crystal; system; method; remark; thermochemical threshold energy at 0 K [eV]
the gas-phase dissociative ionization e⁻ + MgFCl → MgCl⁺ + F + 2 e⁻; -; CCSD(T)//ωB97X-D3(BJ); not checked against measurements; 13.74
process TiF3(OH)(g) + e⁻ → TiF2(OH)(g) + F⁺(g) + 2e⁻; -; B2GP-PLYP-D3(BJ)//ωB97X-D3(BJ); not checked against measurements; 23.10
electron-induced heterolytic cleavage SiFBrI → SiFBr⁺ + I⁻ in the gas phase; -; B2GP-PLYP-D3(BJ)//ωB97X-D3(BJ); not checked against measurements; 8.21
O⁻ production by DEA to gas-phase WO2I with WOI as the neutral fragment; -; ωB97M-V//ωB97X-D3(BJ); not checked against measurements; 5.50
the gas-phase ion-pair formation e⁻ + AsH2(OSiMe3) → AsH(OSiMe3)⁺ + H⁻ + e⁻; -; PBE0-D3(BJ)//ωB97X-D3(BJ); not checked against measurements; 9.90
electron-induced heterolytic cleavage SiCl3(SH) → SiCl2(SH)⁺ + Cl⁻ in the gas phase; -; r²SCAN-D4//ωB97X-D3(BJ); not checked against measurements; 8.41
gas-phase dissociative ionization e⁻ + InMe2(NMe2) → InMe(NMe2) + CH3⁺ + 2 e⁻; -; PBE0-D3(BJ)//ωB97X-D3(BJ); not checked against measurements; 12.62
gas-phase dissociative ionization e⁻ + SiMe3I → SiMe2I + CH3⁺ + 2 e⁻; -; ωB97M-V//ωB97X-D3(BJ); not checked against measurements; 13.69
gas-phase dissociative electron attachment e⁻ + CrCp2 → CrCp⁻ + Cp; -; ωB97M-V//ωB97X-D3(BJ); not checked against measurements; 3.02
the gas-phase dissociative ionization e⁻ + RuO2F → RuOF + O⁺ + 2 e⁻; -; CCSD(T)//ωB97X-D3(BJ); "not checked against measurements; some of this molecule's thresholds have a large triples correction; a ground state's spin is unsure"; 18.32
gas-phase dissociative ionization e⁻ + LaH(vinyl)2 → La(vinyl)2 + H⁺ + 2 e⁻; -; PBE0-D3(BJ)//ωB97X-D3(BJ); not checked against measurements; 16.48
gas-phase dissociative electron attachment e⁻ + GeMe2(SiH3) → GeMe(SiH3)⁻ + CH3; -; B2GP-PLYP-D3(BJ)//ωB97X-D3(BJ); not checked against measurements; 0.99
gas-phase dissociative ionization e⁻ + MoCl(NCMe) → Mo(NCMe) + Cl⁺ + 2 e⁻; NCMe: acetonitrile; B2GP-PLYP-D3(BJ)//ωB97X-D3(BJ); "not checked against measurements; a ground state's spin is unsure"; 17.46
process MoO2S(g) + e⁻ → MoOS(g) + O⁺(g) + 2e⁻; -; r²SCAN-D4//ωB97X-D3(BJ); not checked against measurements; 19.71
reaction SnF(NH2)3(g) + e⁻ → SnF(NH2)2(g) + NH2⁺(g) + 2e⁻; -; ωB97M-V//ωB97X-D3(BJ); not checked against measurements; 14.23
the gas-phase dissociative electron attachment e⁻ + AlMe3(NH3) → AlMe2(NH3)⁻ + CH3; -; PBE0-D3(BJ)//ωB97X-D3(BJ); not checked against measurements; 3.29
gas-phase ion-pair formation e⁻ + IMe → C5H7N2⁺ (SMILES [CH2]n1[c-][n+](C)cc1) + H⁻ + e⁻; parent molecule: 1,3-dimethylimidazol-2-ylidene; r²SCAN-D4//ωB97X-D3(BJ); not checked against measurements; 10.13
gas-phase dissociative ionization e⁻ + ZnMe(OtBu) → ZnMe + OtBu⁺ (rearranged) + 2 e⁻; -; r²SCAN-D4//ωB97X-D3(BJ); not checked against measurements; 9.61
the gas-phase dissociative ionization e⁻ + WCl → W⁺ + Cl + 2 e⁻; -; PBE0-D3(BJ)//ωB97X-D3(BJ); "not checked against measurements; includes a large, rough spin-orbit shift"; 12.00
the gas-phase ion-pair formation e⁻ + GaCpCl2 → GaCl2⁻ + Cp⁺ + e⁻; -; r²SCAN-D4//ωB97X-D3(BJ); not checked against measurements; 7.76
electron-induced heterolytic cleavage CuF(NH2) → Cu(NH2)⁺ + F⁻ in the gas phase; -; PBE0-D3(BJ)//ωB97X-D3(BJ); "not checked against measurements; the double hybrid and the other functionals disagree"; 8.91
AsO⁻ formation through loss of neutral OH in DEA to gaseous AsO(OH); -; CCSD(T)//ωB97X-D3(BJ); not checked against measurements; 2.70
O⁻ production by DEA to gas-phase SbOCl2 with SbCl2 as the neutral fragment; -; B2GP-PLYP-D3(BJ)//ωB97X-D3(BJ); not checked against measurements; 1.47
gas-phase dissociative ionization e⁻ + MoCpMe(CO)3 → MoCpMe(CO)2 + CO⁺ + 2 e⁻; -; B2GP-PLYP-D3(BJ)//ωB97X-D3(BJ); not checked against measurements; 15.74